Co2Pd3Pt3 (space group Fmmm) was studied in PBEsol, where its volume equals 14 Å³/atom. NaIn3Sb2Te2 (space group P-4m2) was studied in r2SCAN, where its electron effective mass equals 0.07 m_e.